Calculated properties

At the r²SCAN level, Li4B3C5 in #25 (element: C) shows an average screening contribution to the C 1s shift of -0.67 eV.